Computed values

Compound & System & Theory & Remark & Net Si growth per cycle (300 °C) [atoms/nm²] & Net W growth per cycle (300 °C) [atoms/nm²] \\
\hline
WSi2 thermal ALD with alternating WBr5 and SiH2Cl2 pulses, WBr5 first, on Si-terminated tetragonal WSi2(112) & doses: 10 Pa for 2 s then 100 Pa for 10 s, with 5 s purges & a mean-field microkinetic model on optB88-vdW//rev-vdW-DF2 (worse than guessing on published processes) & this model missed its lab check; growth from the precursor alone may be false; some by-products' volatility is assumed; saturation is unsure, as dense layers rebuild the surface; etching; that may be false, as this functional puts deposition too far uphill & -2.5 & -1.2 \\